Calculated properties

We ran r2SCAN on Ti$_{10}$Zn$_{8}$AlGa intermetallic in I4/mmm and found that its formation energy is -0.28 eV per atom.
When Cu5RuAl6 in Cmmm is calculated with HSE06, the formation energy is -0.36 eV per atom.